r2SCAN meta-GGA run on Nb2Pd8Ga (Immm) finished: formation enthalpy = -0.41 eV/atom
r2SCAN meta-GGA run on Sr2Pd6CuGe (C2/m) finished: formation enthalpy = -0.49 eV/atom
r2SCAN meta-GGA run on Pd3Ga (Cmcm) finished: formation enthalpy = -0.49 eV/atom
r2SCAN meta-GGA run on Na6Cu9(PO4)8 (P-1) finished: formation enthalpy = -1.91 eV/atom
r2SCAN meta-GGA run on Ba2CeGeO6 (Fm-3m) finished: formation enthalpy = -2.95 eV/atom
r2SCAN meta-GGA run on Sr2AgAu4Si3 (P-4m2) finished: formation enthalpy = -0.48 eV/atom
r2SCAN+rVV10 run on C3H2AgN3O3 (P21/c) finished: formation enthalpy = -0.20 eV/atom
r2SCAN meta-GGA run on CoPt9Ga2 (P4/mmm) finished: formation enthalpy = -0.34 eV/atom
r2SCAN+rVV10 run on C2H7O8PSr (P21/c) finished: formation enthalpy = -1.50 eV/atom
r2SCAN meta-GGA run on Ca2ZnSn3 (P63/mmc) finished: formation enthalpy = -0.54 eV/atom
r2SCAN meta-GGA run on V2Cu (P21/m) finished: formation enthalpy = 0.02 eV/atom
r2SCAN meta-GGA run on Mg3RhSn (Cmcm) finished: formation enthalpy = -0.40 eV/atom
r2SCAN meta-GGA run on BaAg2In5 (Immm) finished: formation enthalpy = -0.31 eV/atom
r2SCAN meta-GGA run on Y2PdGa2 (C2/m) finished: formation enthalpy = -0.85 eV/atom
r2SCAN meta-GGA run on Ce2Ni3ZnSi4 (P-4m2) finished: formation enthalpy = -0.76 eV/atom
r2SCAN meta-GGA run on K2PdTe3O12 (R-3m) finished: formation enthalpy = -1.18 eV/atom